Calculated properties

formula  symmetry  case  method  mean outward shift of the defect site's first shell of neighbours [Å]  largest shift of a host atom [Å]
tetragonal Hf₄RhAu  No. 123  neutral point defect V(Rh), 24-atom supercell  DFT-r2SCAN  -0.028  0.047
monoclinic Rb₄IrO₄  No. 12  neutral point defect V(Rb) (4-fold site), 36-atom supercell  DFT-r2SCAN  0.134  0.335
rhombohedral Ge₂STe  No. 160  neutral point defect V(S), 28-atom supercell  DFT-PBEsol  -0.105  0.136
rhombohedral Zr₄CuC₂N  No. 166  neutral point defect V(Zr) (3-fold site), 32-atom supercell  DFT-r2SCAN  0.070  0.503
monoclinic Ta₂NbCN₂  No. 8  neutral point defect V(C) (next to 6 Ta), 36-atom supercell  DFT-r2SCAN  0.035  0.047
tetragonal HfTi₂VN₄  No. 99  neutral vanadium on the Hf site, 32-atom supercell  DFT-r2SCAN  -0.025  0.099
rhombohedral Ba₂PbB₆O₁₂  No. 148  neutral point defect Pb(Ba), 42-atom supercell  DFT-HSE06  -0.051  0.164
tetragonal BaMg₂LaCo  No. 123  neutral point defect V(Mg), 30-atom supercell  DFT-r2SCAN  0.098  0.617
orthorhombic CrNiGe  No. 63  neutral point defect V(Ge), 24-atom supercell  DFT-PBEsol  -0.027  0.089
NbW6Mo  P4/mmm  neutral Mo-on-W antisite (site 3 of 3), 32-atom cell  DFT-r2SCAN  -0.003  0.007
orthorhombic B₄PAsSb₂  No. 25  neutral point defect P(Sb) (site 1 of 2), 64-atom supercell  DFT-r2SCAN  -0.218  0.234
MoPd4  I4/m  neutral Pd-on-Mo antisite, 30-atom cell  DFT-r2SCAN  0.032  0.040